Simulation summary

Calculations on an ordered monolayer of the phosphonic acid C10H6F17O3P (R-PO(OH)2 → RPO3H* + H*, R = 1H,1H,2H,2H-perfluorodecyl, H* on a surface anion) on clean alpha-Al₂O₃ (0001) (molecules packed at 3.41 per nm², 2 to a cell) with r2SCAN+rVV10 on rev-vdW-DF2 geometries (remark: this kind of calculation missed its lab check; such changes were mostly too negative; protons moved, so the layer isn't quite the equation's product; includes a rearrangement of the surface) yield a work function change upon coating (vacuum level shift, no band bending) of 1.59 eV.
With BEEF-vdW on rev-vdW-DF2 geometries, we obtain for an ordered monolayer of the carboxylic acid C3H6O2 (R-COOH → RCOO* + H*, R = ethyl, H* on a surface anion) on bare monoclinic HfO2(-111) (4.58 molecules per nm², 2 per cell) (remark: this kind of calculation missed its lab check; such changes were mostly too negative) a work function change upon coating (vacuum level shift, no band bending) of -1.41 eV.
With optB88-vdW on rev-vdW-DF2 geometries, we obtain for an ordered monolayer of the phosphonic acid C4H11O3P (R-PO(OH)2 → RPO3* + H2, R = butyl) on clean W(110) (molecules packed at 4.72 per nm², 1 to a cell) (remark: this kind of calculation missed its lab check; such changes were mostly too negative; noisy by about 0.05 eV) a coating-induced work function change of -1.68 eV.
Calculations on an ordered monolayer of the amine C12H27N (R-NH2 → RNH2*, R = dodecyl) on pristine m-WO₃(001) (molecules packed at 3.69 per nm², 2 to a cell) with r2SCAN+rVV10 on rev-vdW-DF2 geometries (remark: this kind of calculation missed its lab check; such changes were mostly too negative) yield a work function change upon coating (vacuum level shift, no band bending) of -1.99 eV.
With r2SCAN+rVV10 on rev-vdW-DF2 geometries, we obtain for an ordered monolayer of the alkyne C6H10 (Si-H* + R-C≡CH → Si-CH=CHR*, R = butyl) on Si(111), with one H on each top Si atom (3.91 molecules per nm², 2 per cell) (remark: this kind of calculation missed its lab check; such changes were mostly too negative) a work function change upon coating (vacuum level shift, no band bending) of -1.04 eV.
With BEEF-vdW on rev-vdW-DF2 geometries, we obtain for an ordered monolayer of the carboxylic acid C19H38O2 (R-COOH → RCOO* + ½ H2, R = octadecyl) on clean Mo(110) (molecules packed at 3.58 per nm², 1 to a cell) (remark: this kind of calculation missed its lab check; such changes were mostly too negative; a carboxylate has bent over, and binds through its carbon too) a coating-induced work function change of -0.71 eV.
With optB88-vdW on rev-vdW-DF2 geometries, we obtain for an ordered monolayer of the thiol C4H10S (R-SH → RS* + ½ H2, R = butyl) on clean Cu(111) (molecules packed at 4.55 per nm², 1 to a cell) (remark: this kind of calculation missed its lab check; without the metal adatoms that real thiolates bind; such changes were mostly too negative; noisy by about 0.05 eV) a coating-induced work function change of -1.10 eV.
Calculations on an ordered monolayer of the carboxylic acid C12H24O2 (R-COOH → RCOO* + H*, R = undecyl, H* on a surface anion) on bare (101)-oriented anatase TiO₂ substrate (molecules packed at 5.17 per nm², 2 to a cell) with BEEF-vdW on rev-vdW-DF2 geometries (remark: this kind of calculation missed its lab check; such changes were mostly too negative) yield a work function change upon coating (vacuum level shift, no band bending) of -0.77 eV.
With r2SCAN+rVV10 on rev-vdW-DF2 geometries, we obtain for an ordered monolayer of the carboxylic acid C12H24O2 (R-COOH → RCOO* + H*, R = undecyl, H* on a surface anion) on clean Cu₂O(111) (molecules packed at 3.23 per nm², 1 to a cell) (remark: this kind of calculation missed its lab check; such changes were mostly too negative; a non-stoichiometric surface may be more stable; protons moved, so the layer isn't quite the equation's product; includes a rearrangement of the surface) a work function change upon coating (vacuum level shift, no band bending) of -1.41 eV.
With optB88-vdW on rev-vdW-DF2 geometries, we obtain for an ordered monolayer of the carboxylic acid C19H38O2 (R-COOH → RCOO* + ½ H2, R = octadecyl) on clean Ag(111) (molecules packed at 5.56 per nm², 2 to a cell) (remark: this kind of calculation missed its lab check; such changes were mostly too negative; noisy by about 0.05 eV) a coating-induced work function change of -0.24 eV.
With rev-vdW-DF2, we obtain for an ordered monolayer of the thiol C6HF5S (R-SH → RS* + ½ H2, R = pentafluorophenyl) on clean Au(111) (molecules packed at 2.75 per nm², 1 to a cell) (remark: this kind of calculation missed its lab check; without the metal adatoms that real thiolates bind; such changes were mostly too negative; without the herringbone reconstruction) a coating-induced work function change of 0.08 eV.
Calculations on an ordered monolayer of the thiol C4H10S (R-SH → RS* + ½ H2, R = butyl) on clean TiN(100) (molecules packed at 4.48 per nm², 2 to a cell) with optB88-vdW on rev-vdW-DF2 geometries (remark: this kind of calculation missed its lab check; such changes were mostly too negative; noisy by about 0.05 eV) yield a coating-induced work function change of 0.90 eV.
With BEEF-vdW on rev-vdW-DF2 geometries, we obtain for an ordered monolayer of the aminosilane C12H29NSi (O-H* + R-SiMe2(NMe2) → O-SiMe2R* + HNMe2, R = octyl) on α-quartz SiO₂(0001) surface with a geminal silanol density of 9.7 nm⁻² (molecules packed at 3.25 per nm², 2 to a cell) (remark: this kind of calculation missed its lab check; such changes were mostly too negative) a work function change upon coating (vacuum level shift, no band bending) of -1.40 eV.
Calculations on an ordered monolayer of the sulfonic acid C18H38O3S (R-SO3H → RSO3* + ½ H2, R = octadecyl) on clean Ru(0001) (molecules packed at 3.97 per nm², 1 to a cell) with optB88-vdW on rev-vdW-DF2 geometries (remark: this kind of calculation missed its lab check; such changes were mostly too negative; noisy by about 0.05 eV) yield a coating-induced work function change of -2.85 eV.
With rev-vdW-DF2, we obtain for an ordered monolayer of the amine C18H39N (R-NH2 → RNH2*, R = octadecyl) on clean Co(0001) (molecules packed at 5.44 per nm², 2 to a cell) (remark: this kind of calculation missed its lab check; such changes were mostly too negative) a coating-induced work function change of -3.24 eV.
Calculations on an ordered monolayer of the thiol C8H18S (R-SH → RS* + ½ H2, R = octyl) on bare Rh(111) (4.02 molecules per nm², 1 per cell) with BEEF-vdW on rev-vdW-DF2 geometries (remark: this kind of calculation missed its lab check; such changes were mostly too negative) yield a coating-induced work function change of -1.44 eV.
With BEEF-vdW on rev-vdW-DF2 geometries, we obtain for an ordered monolayer of the thiol C10H5F17S (R-SH → RS* + ½ H2, R = 1H,1H,2H,2H-perfluorodecyl) on clean Ta(110) (molecules packed at 3.26 per nm², 1 to a cell) (remark: this kind of calculation missed its lab check; such changes were mostly too negative) a coating-induced work function change of -0.04 eV.